First-principles data

According to r²SCAN+rVV10, orthopyroxene MnGeO3 has a formation enthalpy of -1.93 eV/atom.
In experiments on BaMoO4 (I41/a), a = 5.56, c = 12.76 Å (scheelite). At the GGA-PBE level, scheelite-type BaMoO4 (space group I41/a, #88) shows a lattice constant a of 5.659 Å and a lattice parameter c of 12.938 Å.
Experimentally, Ta5Si3 (I4/mcm) has a formation enthalpy of -76 kcal/mol (298 K). At the r²SCANh level, tetragonal Ta5Si3 shows a formation enthalpy of -0.73 eV/atom.
Experimentally, NaAl11O17 (P63/mmc) has a Young's modulus of 210 GPa (β-Al2O3), a Poisson's ratio of 0.25 (beta alumina, ceramic, nominal composition), a C11 of 351 GPa (beta alumina, single crystal, optical interferometry) and a C12 of 143 GPa (beta alumina, single crystal, inelastic neutron scattering). According to PBE+D3, hexagonal NaAl11O17 (space group P63/mmc, #194) has an effective isotropic shear modulus μ of 68.4 GPa, an E (polycrystalline average) of 179 GPa, an aggregate Poisson's ratio of 0.307, a C11 of 322 GPa, a C12 of 126 GPa and a C13 of 65.5 GPa.